Calculations on Rh substituting for Ga (site 2 of 2) in hexagonal Ga2S3 in P61 (1 in 12) with HSE06 yield a change in volume per atom of -5.356 %.
Calculations on Li substituting for Mo in alpha-MoB2 in P6/mmm (1 in 18) with r²SCAN yield a change in volume per atom of -0.619 %.
With r²SCAN+D3(BJ), we obtain for P substituting for S in In3Se2S in C2/m (1 in 6) (remark: doubtful: the cells may differ in a second way, such as a distortion that only some of them made, so their differences needn't come from the stated change) a change in volume per atom of -2.610 %.
With r²SCAN, we obtain for a Zn_Mn center in ZrMnGe2 in P4/nmm (site fraction 1/8) (remark: doubtful: the reference from which the result counts may be unsound) a change in volume per atom of 3.586 %.
With PBEsol, we obtain for Sn substituting for Mo (site 2 of 3) in W3Mo3Cr2N8 in P3m1 (16.7% Sn) a change in volume per atom of 3.401 %.
With r²SCAN, we obtain for Mg substituting for Ge (site 1 of 2) in GeS2 in Fdd2 (1 in 12) (remark: doubtful: the reference from which the result counts may be unsound) a change in volume per atom of -4.120 %.
With r²SCAN, we obtain for a Rh_Ge center in germanium in P-3m1 (site fraction 1/36) (remark: doubtful: the cell may not be fully relaxed) a change in volume per atom of 0.159 %.
With r²SCAN, we obtain for Ga substituting for Zn in MgLaZnIn in F-43m (1 in 8) (remark: doubtful: the k-mesh, or the interpolation on it, may be too coarse) a change in volume per atom of 0.516 %.
Calculations on a Zn_Fe center in hcp elemental iron in P6_3/mmc (site fraction 1/36) with PBEsol (remark: doubtful: the cells may be in different spin or electronic states, so their differences needn't come from the stated change) yield a change in volume per atom of 1.631 %.
With PBEsol, we obtain for a Li_Au center (next to 2 In and 4 Sn) in Au4InSn5 in C2/m (site fraction 1/20) a change in volume per atom of -0.586 %.
With PBEsol, we obtain for an Al_Tl center in PdTl2Cl6 in Fm-3m (site fraction 1/8) a change in volume per atom of 8.144 %.
Calculations on a La_Yb center in rock-salt ytterbium monoarsenide (site fraction 1/16) with r²SCAN yield a change in volume per atom of 1.740 %.
Calculations on a Ge_In center (next to 4 As) in In4As3Sb in Pmm2 (site fraction 1/16) with r²SCAN yield a change in volume per atom of -0.588 %.
Calculations on a Mg_Ba center (site 1 of 2) in barium metatitanate in C222_1 (site fraction 1/6) with r²SCAN yield a change in volume per atom of 0.165 %.
Calculations on Se substituting for O (site 3 of 3) in ZrMo2O8 in C2/m (1 in 48) with r²SCAN+rVV10 (remark: doubtful: the cells may differ in a second way, such as a distortion that only some of them made, so their differences needn't come from the stated change) yield a change in volume per atom of 10.72 %.
Calculations on a Fe_Rh center in NbRhNi4 in F-43m (site fraction 1/4) with r²SCAN (remark: doubtful: the cells may be in different spin or electronic states, so their differences needn't come from the stated change) yield a change in volume per atom of 0.384 %.